Simulation summary

Compound	Space group	Functional	V/N [Å³ per atom]
C19Sc15	P4/mnc, tetragonal	DFT (r2SCAN)	12.2
IrSi16Y15	Cmm2, orthorhombic	DFT (r2SCAN)	21.3
ordered Hf1.5Zr0.5C	R-3m, rhombohedral	DFT (r2SCAN)	16.7
Ca3Ni4Sn4	I-43m, cubic	DFT (r2SCAN)	20.9